bare m-ZrO2(-111) surface, ordered monolayer of the phosphonic acid C12H24F3O3P (R-PO(OH)2 → RPO3H* + H*, R = 12,12,12-trifluorododecyl, H* on a surface anion), surface density 2.25 molecules per nm², 1 in each cell | rev-vdW-DF2 (remark: this kind of calculation missed its lab check; such tilts were far too large; protons moved, so the layer isn't quite the equation's product) | tail tilt angle θ from the surface normal: 67 degrees
amorphous indium gallium oxide (1:2 In:Ga) with one O replaced by F, O site originally coordinated by two Ga at 1.94 and 1.97 Å and one In at 2.19 Å | HSE06 (relaxed in HSE06) (remark: a learned potential made the glass; not checked against measurements; one site in one model) | Fermi level, counted upwards from the conduction band minimum, at which the ion takes two electrons and parts into a neutral O vacancy and a distant ion (charge +1): 0.86 eV
polar orthorhombic (Pca21) HfO2 with Be on 3.12% of the cation sites and compensating vacancies on 1.56% of the O sites, (001) film at +2% biaxial strain, one quasi-random Hf31BeO63 cell, uniform polarization reversal through the tetragonal structure | PBEsol (remark: not checked against measurements; the tetragonal structure is no minimum here, so the path may pass by others) | energy difference between the reversed and initial states at fixed dopant positions: 0.2 meV per formula unit | Ps = ΔP/2 along the c axis: 42.7 μC/cm²
(-111) facet of HfF4, reaction Hf(NMe2)2* + F* + Ga(NMe2)3(g) → Hf(NMe2)3* + GaF(NMe2)2(g) at a top Hf atom (originally bonded to 6 F), A = 1.78 nm² per surface cell | r²SCAN+rVV10 (remark: not checked against measurements; a state may be metastable) | reaction energy for uptake of the ligand: 0.38 eV